{"formula": "In3Al2P2Sb3", "sg": "R3m", "xc": "SevenNet-0+D3(BJ) (machine-learned potential)", "cell volume per atom [Å³ per atom]": 28.1}
{"formula": "VRhCoZn", "sg": "I-4m2", "case": "at 20 GPa", "xc": "DFT-r2SCAN", "cell volume per atom [Å³ per atom]": 11.5}
{"formula": "Sn2ScLiO6", "sg": "R3", "xc": "DFT-r2SCAN", "cell volume per atom [Å³ per atom]": 11.5}
{"formula": "Al3NiRh2", "sg": "P4/mmm", "xc": "SevenNet-0 (machine-learned potential)", "cell volume per atom [Å³ per atom]": 13.1}